Computed values

Within Boltzmann equation in PET-MAD, on a structure that the potential relaxed and DFT didn't, Mg2Ni3O8 [R-3m] (temperature: 300) is found to have a Tr(κ_L)/3 at 300 K (BTE, ML interatomic potential) of 29.83 W/(m K), a κ_ph at 300 K along the most thermally conductive direction, from the BTE using a machine learning potential (MLP) of 38.94 W/(m K), a lowest principal lattice thermal conductivity (LTC) at 300 K from a phonon BTE calculation with a machine learning potential (MLP) of 11.62 W/(m K), a κ_ph anisotropy ratio (max/min, 300 K, MLFF + BTE) of 3.35, an average isotopically pure lattice thermal conductivity at 300 K (BTE, machine-learning potential) of 31.05 W/(m K) and a MLIP-BTE average phonon linewidth normalized by frequency at 300 K of 0.61 %.
Mg2PtAuSnSb [R3m] (wavelength: 633, thickness: 10) was studied in PBEsol, where its b* (yellowness/blueness) equals -17, its C*_ab equals 18, its solar absorption efficiency of a flat surface equals 39 %, its light transmittance τ_v of a layer of thickness 10 nm under daylight illumination equals 52 %, its width of the hyperbolic energy window equals 0.00 eV and its 633 nm reflectivity contrast between light polarizations equals 7 points.
Within G0W0@r²SCAN, with spin-orbit coupling where it matters, averaged at 300 K, over all directions, BiMg2AlTe2 [P3m1] (start: r²SCAN, carriers: holes) is found to have an avg. m_h* at the G0W0 level of 0.16 m₀.
Rb2PbCl2F2 [Pnma] was studied in r²SCAN+rVV10, where its mean atomic volume equals 26.4 Å³ per atom.
Within r2SCAN, TlSbO2 [Cc] is found to have an incompressibility of 12 GPa.
Within r²SCAN+rVV10, the (210) facet of B2NOF7 [P1] is found to have a surface energy of 0.21 J/m2.
CrMnSi4 [Cmmm] was studied in r2SCAN, where its modulus of elasticity in shear equals 124 GPa and its elastic modulus (E) equals 308 GPa.
Within r²SCAN with the coupling to phonons, ScTiAl6 [Fm-3m] (spin-orbit: if heavy) is found to have a r2SCAN electronic specific heat coefficient γ, including any spin-orbit correction of 7.95 mJ/(mol K²).